Simulation summary

crystal	space group	system	theory	density of states within about 0.4 eV of the Fermi level [states/eV per atom]
Zr4AlN3	P63/mmc	at 10 GPa	DFT (LDA)	0.241